Simulation summary

One impact of a neutral 75 eV Ar atom on clean Si(100) surface with the p(2×2) buckled-dimer reconstruction (normal incidence, aimed 0.1 Å from the middle of the widest gap between the top atoms, path passing 2.00 Å from Si 1.4 Å below the top and 0.10 Å from Si 2.7 Å below the top, slab at 0 K) was studied in r2SCAN molecular dynamics (remark: not checked against measurements; the slab is thin for this impact; one trajectory, not a mean), where its kinetic energy of the reflected Ar equals 0.89 eV, its share of its energy that the reflected Ar keeps equals 1.2 %, its kinetic energy of the Si ejected from the back equals 48.41 eV, its exit angle of the Si ejected from the back (from the normal) equals 6 degrees, its exit angle of the reflected Ar (from the normal) equals 7 degrees and its scattering angle of the reflected Ar (from its incident direction) equals 173 degrees. One impact of a neutral 25 eV Ar atom on two-dimensional WS2 monolayer (incident along the normal, aimed at a point 0.1 Å from the highest W atom, on a line that passes 1.77 Å from S at the top and 1.80 Å from S at the top, slab at 0 K) was studied in r2SCAN molecular dynamics (remark: not checked against measurements; one trajectory, not a mean), where its kinetic energy of the reflected Ar equals 6.78 eV, its share of its energy that the reflected Ar keeps equals 27.1 %, its exit angle of the reflected Ar (from the normal) equals 2 degrees and its scattering angle of the reflected Ar (from its incident direction) equals 178 degrees. One impact of a neutral 50 eV Ar atom on α-cristobalite SiO2(101) with 4.9 single silanols per nm², after adding 2.5 HCl per nm² (incident along the normal, aimed at a point 0.1 Å from the highest Si atom, on a line that passes 1.16 Å from H 0.5 Å above the top and 0.81 Å from O 0.1 Å below the top, slab at 0 K) was studied in r2SCAN molecular dynamics (remark: not checked against measurements; the slab is thin for this impact; one trajectory, not a mean), where its kinetic energy of the reflected Ar equals 2.32 eV, its share of its energy that the reflected Ar keeps equals 4.6 %, its exit angle of the reflected Ar (from the normal) equals 43 degrees and its scattering angle of the reflected Ar (from its incident direction) equals 137 degrees.